Simulation summary

At the r²SCAN level, the La-Zn-Sn compound La₂Zn₂Sn₃ in No. 63 shows an ε1 at 633 nm of 3.0 and an ε″(633 nm) of 25.
At the r²SCAN level, the niobium zinc nitride Nb₃Zn₂N in No. 213 shows an ε1 at 633 nm of 4.1 and an ε″(633 nm) of 28.
At the r²SCAN level, the vanadium indium gallium carbide V₄InGaC₂ in No. 187 shows an ε1 at 633 nm of 10 and an ε″(633 nm) of 24.
At the r²SCAN level, the barium palladium germanide BaPd₂Ge in No. 59 shows an ε1 at 633 nm of -2.0 and an ε″(633 nm) of 12.